DFT results

Calculations on the reaction CH3N* → CH2N* + H* on Ru/Si-terminated CsCl-type RuSi(110) with r2SCAN+rVV10//rev-vdW-DF2 (remark: not checked against measurements) yield a ΔE$_r$ (each adsorbed species calculated separately) of 0.21 eV.
Calculations on the formation of NH$_2$* and OH* from NH$_3$* and O* on the Si-terminated (021) surface of C49-TiSi$_2$ (lattice constants a < c < b) with optB88-vdW//rev-vdW-DF2 (remark: not checked against measurements) yield a ΔE$_r$ (each adsorbed species calculated separately) of -0.57 eV.
Calculations on a free-standing (-111) film of 5 cation layers cut from monoclinic (P21/c) HfO2 (with 1 × (O added as a peroxide) on each face per 44 Å² cell) with r2SCAN+rVV10 (remark: not checked against measurements) yield an interlayer relaxation between cation layers 1 and 2 relative to the bulk (numbered from the surface, averaged over both faces) of 0.7 % and an interlayer relaxation between cation layers 2 and 3 relative to the bulk (numbered from the surface, averaged over both faces) of 0.1 %.
With transition-state theory on optB88-vdW//r2SCAN+rVV10, we obtain for MoO2Cl2 adsorbed on a full inhibitor layer of benzoic acid (bound by PhCOOH + NH2* → C7H5O2* + NH3; 4.3 per nm²) on amorphous Si3N4 with 4.3 NH2 and 4.3 NH per nm² (1.16 nm² cell) (remark: not checked against measurements; one patch of a glass that a learned potential made; the slab has a lower form; with estimated vibrations) a common logarithm of k$_{des}$ in s⁻¹ for the molecularly adsorbed species leaving intact at 250 °C of 12.9.
Calculations on fluorite CoSi2(110) roughened by a half-monolayer strip of its own atoms between two straight steps (step spacing ≈ 15.9 Å, surface cell area 120 Å²) with LAK + Boltzmann transport (remark: the same calculation in r2SCAN missed its lab check on pure metals; the bare face reconstructs in this cell) yield a diffusivity of surface scattering, 1 - p (0 if perfectly specular) of 0.452, a current-direction-averaged slope of film resistivity versus inverse thickness per surface, thick-film limit of 7.95 μΩ cm nm, a surface-induced resistivity increment times thickness, Δρ$_s$·d, per surface (thick film, step-parallel transport along [1$\bar{1}$0]) of 2.82 μΩ cm nm and a thick-film resistivity increase times thickness per surface for current along [001], perpendicular to the steps of 13.22 μΩ cm nm.
With DFT (r2SCAN), we obtain for copper (Cu) [Fm$\bar{3}$m, No. 225] (sheared along [$\bar{1}$$\bar{1}$2] on (111), cell otherwise free to relax) (remark: past the first instability in r2SCAN) a shear-induced dilatation at 14% shear strain of 0.7 %, a shear-induced dilatation at 17.5% shear strain of 1.2 %, a shear-induced dilatation at 21% shear strain of 1.8 %, a shear-induced dilatation at 24.5% shear strain of 2.5 %, a shear-induced dilatation at 28% shear strain of 3.2 % and a shear-induced dilatation at 31.5% shear strain of 4.0 %.
With rev-vdW-DF2, we obtain for the reaction RhO(MeCp)* → Rh(MeCp)* + O* on Rh(211) (remark: this method missed its lab check) an activation energy from the adsorbed reactant of 0.09 eV.
Calculations on H in place of one Si atom 2.5 Å below the Si-terminated tetragonal WSi2(112) surface (H sits at the side of the vacancy, whose formation is included) with rev-vdW-DF2 (remark: this method missed its lab check on pure metals) yield a substitution energy (H taken from gaseous ½ H2, Si returned to solid Si) of 1.68 eV and an energy of segregation from the corresponding site 4.4 Å deep to this site (negative if favorable) of -0.52 eV.
Calculations on an In atom (with a share of the trapped electrons; neighbours O at 2.16, 2.22 and 2.26 Å; H at 2.28 Å; nearest metal In at 2.80 Å; 1.71 Å from the defect) at an O vacancy holding one H (charge -1; as H on metal; the missing O was bonded to 2 In and 1 Zn; nearest metals In at 1.7 Å, In at 2.1 Å, Zn at 2.1 Å, In at 3.4 Å and In at 3.5 Å) in amorphous In-Ga-Zn oxide (In:Ga:Zn = 4:2:3) with HSE06 on r2SCAN geometries (remark: such values missed their lab check, which had only other elements; a learned potential made the glass; metals trap two of the electrons, and in HSE06 such forms are almost never as stable as charge +1) yield a ¹¹⁵In NMR quadrupolar coupling parameter C_Q of -381 MHz and a quadrupole asymmetry parameter η of 0.20.
Calculations on an isolated 0.64 nm thick (110) slab of AlIr [Pm$\bar{3}$m, No. 221] (3 atomic planes, ordered array of 7.9 H adatoms per nm² on the upper surface) with RPBE on rescaled r2SCAN geometries (remark: this method missed its lab check on elements' work functions) yield an electron work function W, mean of the top and bottom sides of 5.01 eV.
With transition-state theory on r2SCAN+rVV10, we obtain for tricarbonyl(trimethylenemethane)ruthenium adsorbed on a full inhibitor layer of butanethiol (bound by BuSH + OH* → C4H9S* + H2O; 3.1 per nm²) on a-Ta$_2$O$_5$ with a surface OH coverage of 4.7 per nm² (1.27 nm² slab cell, gas phase at 10 Pa) (remark: not checked against measurements; one patch of a glass that a learned potential made; the slab has a lower form; with estimated vibrations) a log10 of the fractional coverage of physisorbed or chemisorbed intact molecules in equilibrium with the gas at 250 °C, not counting reactions of -7.8.
With rev-vdW-DF2, we obtain for cyclo[CCHCHCHCHCH](ads) → CHCHCHCHCHC(ads) on Ni(111) (remark: not checked against measurements) a ΔE$_r$ (each adsorbed species calculated separately) of 0.11 eV.
Calculations on the removal of CO from gaseous W(C$_2$H$_4$)(CO)$_5$ to leave W(C$_2$H$_4$)(CO)$_4$ with ωB97M-V//ωB97X-D3(BJ) (remark: not checked against measurements) yield a bond dissociation energy at 0 K of 1.53 eV.
With DFT (r2SCAN), we obtain for the R3m phase of InGaZnO$_4$ with titanium impurities occupying 6.25% of the gallium lattice sites (7.7×10²⁰ per cm³) (crystal with separate Ga and Zn layers, neutral dopants in a periodic supercell, undoped r2SCAN lattice parameters, without SOC) (remark: not checked against measurements) a dopant-induced VB edge shift (host-core reference) of -0.034 eV, a valence-band-edge spectral weight after doping of 96 %, an atom-projected weight of Ti at the valence band edge E$_V$ of 0.2 %, a CBM shift upon doping, with host-core alignment of 0.039 eV, an unfolded spectral weight of the conduction band minimum of 98 % and a CBM weight on Ti of 0.4 %.
Calculations on SiICH3 adsorbed on Si-terminated NbSi2(10-12) with rev-vdW-DF2 (remark: some starts fell apart, so it may be short-lived) yield an intra-adsorbate Si–I bond length of 2.90 Å.
With PBE0-D3(BJ)//ωB97X-D3(BJ), we obtain for the gas-phase dissociative ionization e⁻ + GeEtCl2 → GeCl2 + C2H5⁺ + 2 e⁻ (remark: not checked against measurements) a thermochemical reaction threshold ΔE(0 K) of 9.36 eV.
With PBE0-D3(BJ), we obtain for the gas-phase reaction InH(NMe2)2 → InH(NMe2) + NMe2 (remark: not checked against measurements) a bond-breaking enthalpy at 298 K of 229.2 kJ mol⁻¹ and a reaction entropy ΔS$_r$ (298 K, 1 bar) of 185 J/(mol K).
With scalar-relativistic Hartree-Fock, we obtain for a free pair of neutral potassium and hafnium atoms (lowest electronic state found, unrestricted calculation) (remark: unlike r2SCAN's) a twice the total spin projection (2S_z) at 0.45 Å of 3, a twice the total spin projection (2S_z) at 0.5 Å of 3, a twice the total spin projection (2S_z) at 0.8 Å of 3, a twice the total spin projection (2S_z) at 0.9 Å of 3, a twice the total spin projection (2S_z) at 1 Å of 5 and a twice the total spin projection (2S_z) at 1.1 Å of 3.
Calculations on the surface reaction Mo(C$_6$H$_6$)(CO)$_3$_ads → Mo(C$_6$H$_6$)(CO)$_2$_ads + CO_ads on Mo(110) with an O precoverage of 11.4 × 10¹⁴ atoms/cm² (surface cell area 1.75 nm²) with RPBE//rev-vdW-DF2 (remark: the layer has a lower arrangement that the search missed; the layer rearranges into a higher form than its reference, and a lower one may exist) yield a transition-state energy relative to the gas-phase reactant of 1.67 eV.
With r2SCAN+rVV10, we obtain for polar orthorhombic HfO$_2$ (space group 29) with cation-site La at 12.5% and compensating O vacancies on 3.12% of the O sublattice ((001) film, 0% biaxial strain, one Hf$_{28}$La$_4$O$_{62}$ SQS) an effective coordination number of lanthanum of 7.1, an average bond distance of La to its bonded neighbors of 2.423 Å, an effective coordination number of hafnium of 6.4, an average bond distance of Hf to its bonded neighbors of 2.124 Å, an effective coordination number of oxygen of 3.2 and an average bond distance of O to its bonded neighbors of 2.137 Å.
With DD-PBE0, we obtain for an interstitial O2 molecule in amorphous In-Ga oxide (In:Ga = 2:1) (at a site beside a void where it rests at charge 0 as a triplet O2 molecule, with O bonded to In at 2.46 Å, and O bonded to no metal) (remark: a learned potential made the glass; not checked against measurements, and a related check on crystals missed; one site in one model) an effective correlation energy U of 0.61 eV.
Calculations on gaseous NbFCl3 (name: trichlorofluoroniobium) with binary-encounter-Bethe (BEB) theory on Hartree-Fock orbitals with an ωB97M-V threshold (remark: not checked against measurements; Hartree-Fock's electronic state may differ from DFT's) yield an electron collisional ionisation rate coefficient in a Maxwellian plasma with kT_e = 2 eV of 2.3e-16 m³/s, an electron collisional ionisation rate coefficient in a Maxwellian plasma with kT_e = 3 eV of 2e-15 m³/s, an electron collisional ionisation rate coefficient in a Maxwellian plasma with kT_e = 5 eV of 1.5e-14 m³/s and an electron collisional ionisation rate coefficient in a Maxwellian plasma with kT_e = 10 eV of 8.4e-14 m³/s.
Calculations on the reaction CHCHCH* → CHCCH* + H* on Si-terminated hexagonal MoSi2(10-11) with harmonic transition-state theory on r2SCAN+rVV10//rev-vdW-DF2 (remark: the same calculation in rev-vdW-DF2 missed its lab check on barriers) yield a log10 of the forward rate constant in s⁻¹ at 200 °C of 1.9, a log10 of the forward rate constant in s⁻¹ at 300 °C of 3.9, a log10 of the forward rate constant in s⁻¹ at 400 °C of 5.3 and a log10 of the site-normalized backward rate constant in s⁻¹ at unit coverages, 300 °C of 3.8.
Calculations on SrCu2Ga [R-3m] ((0001) top surface, current in that plane and perpendicular to [11-20], single crystal with fully diffuse surfaces) with r2SCAN + a Boltzmann size-effect model (remark: not checked against measurements; its bulk resistivity comes from a calculation that missed its lab check) yield a resistivity of a 5 nm wide square wire at 295 K of 19.2 μΩ-cm, a resistivity of a 10 nm wide square wire at 295 K of 15.0 μΩ-cm and a resistivity of a 20 nm wide square wire at 295 K of 12.6 μΩ-cm.
Calculations on the reaction Mo(cht)(CO)3 → Mo(cht)(CO)2* + CO (Mo(cht)(CO)3 = tricarbonyl(cycloheptatriene)molybdenum) at a full inhibitor layer of trimethoxy(propyl)silane (bound by Si(nPr)(OMe)3 + H* → SiC5H13O2* + CH4O; 2.8 per nm²) on a-SiO$_2$ with a surface OH coverage of 4.1 per nm² (1.45 nm² slab cell, gas phase at 10 Pa) with transition-state theory on optB88-vdW//r2SCAN+rVV10 (remark: not checked against measurements; a structure isn't fully relaxed; from a constrained structure, not a true saddle; one patch of a glass that a learned potential made; the final products' energy is unknown; the slab has a lower form; with estimated vibrations) yield a log10 of the net turnover frequency in s⁻¹ at 150 °C, neglecting competing reactions of -50.5, a log10 of the net turnover frequency in s⁻¹ at 250 °C, neglecting competing reactions of -41.1 and a log10 of the net turnover frequency in s⁻¹ at 350 °C, neglecting competing reactions of -34.7.
With DFT (r2SCAN), we obtain for Ta at the coincidence interface of Mo(110) with TiN(001) (one solute atom per 0.84 nm², matched at 12:10 surface cells, rotated by 26.2°, TiN strained by -1.9% and -4.1%) (remark: this method missed its lab check; an idealized interface, with no sites tried inside the TiN; the fracture surfaces are metastable) a Rice-Wang change in cleavage work per impurity atom (negative when embrittling), impurity left on the Mo side of the cleaved interface of 0.01 eV and a ΔW$_{sep}$ (solute on the Mo fracture surface) of 0.00 J m-2.
Calculations on the reaction GeH$_2$(NH$_2$)(g) + e⁻ → GeH(NH$_2$)⁻(g) + H(g) with B2GP-PLYP-D3(BJ)//ωB97X-D3(BJ) (remark: not checked against measurements) yield a thermochemical reaction threshold ΔE(0 K) of 1.55 eV.
With HSE06 on r2SCAN geometries, we obtain for heavily hafnium-doped β-Ga$_2$O$_3$ (C2/m) with dopants occupying 4.17% of the gallium sites (1.6×10²¹ atoms/cm³) (dopants: neutral and periodic, site neighbors: 6 O, lattice: undoped r2SCAN, site symmetry: m, SOC: off) (remark: not checked against measurements) a dopant-induced VB edge shift (host-core reference) of -0.065 eV, a valence-band-edge spectral weight after doping of 94 %, an atom-projected weight of Hf at the valence band edge E$_V$ of 0.0 %, a CBM shift upon doping, with host-core alignment of -0.108 eV, an unfolded spectral weight of the conduction band minimum of 98 % and a CBM weight on Hf of 1.0 %.
Calculations on polar orthorhombic Hf$_{0.5}$Zr$_{0.5}$O$_2$ (space group 29) with cation-site Tm at 18.8% and compensating O vacancies on 4.69% of the O sublattice (0 GPa, Hf$_{13}$Zr$_{13}$Tm$_6$O$_{61}$ quasirandom supercell, single configuration) with r2SCAN+rVV10 (remark: not checked against measurements; the polar phase is strongly distorted) yield an isotropic aggregate bulk modulus, (K$_V$ + K$_R$)/2 of 214 GPa and a polycrystalline shear modulus in the Hill approximation of 90 GPa.
With DFT (r2SCAN), we obtain for Al-substituted Pbca Hf$_{0.5}$Zr$_{0.5}$O$_2$ (antipolar orthorhombic), Al/(all cations) = 6.25%, compensating O vacancy site fraction = 1.56% (in-plane lattice fixed to the polar phase's (111) plane at 0% biaxial strain, most stable orientation of this phase, one Hf$_{15}$Zr$_{15}$Al$_2$O$_{63}$ special quasirandom structure) (remark: not checked against measurements) a min(a$_{pc}$, b$_{pc}$, c$_{pc}$) of 5.007 Å, a pseudocubic lattice parameter b$_{pc}$, with a$_{pc}$ ≤ b$_{pc}$ ≤ c$_{pc}$ of 5.070 Å and a longest pseudocubic lattice parameter of 5.231 Å.
With r2SCAN ΔSCF on r2SCAN+rVV10 geometries, we obtain for a Cl atom (in Cl2HSi; bonded to Si; one of 2 alike) of reacted SiHCl3 (split into Cl2HSi (on Si) and Cl (on Si)) on clean Si(100)-p(2×2) with buckled dimers (areal coverage of 0.85 per square nanometer) (remark: not checked against measurements; other products may be lower) a Cl 2p3/2 core-level shift with respect to Si-bound Cl in gaseous SiHCl$_3$ of -1.80 eV, an initial-state part of BE(Cl 2p3/2) − BE(2p3/2 of Si-bonded Cl in SiHCl$_3$ gas) of 0.03 eV and a final-state contribution to the Cl 2p3/2 core-level shift relative to Cl bonded to Si in gas-phase SiHCl$_3$ of -1.83 eV.
Calculations on a single Pd adatom on W(110) with RPBE (remark: the same calculation in r2SCAN+rVV10 missed its lab check on metal adatoms) yield an energy of adsorption from the free atom (negative for stable adsorption) of -4.019 eV.